Simulation summary

* In-Ga-O in the amorphous phase (In:Ga at. ratio 3:1), In atom (bonded to 6 O at 2.06 to 2.35 Å), sample 7, generated by quenching, no defect introduced: HSE06 on r2SCAN geometries (remark: such values missed their lab check, which had only other elements; a learned potential made the glass) quadrupole coupling constant C_Q of ¹¹⁵In 141 MHz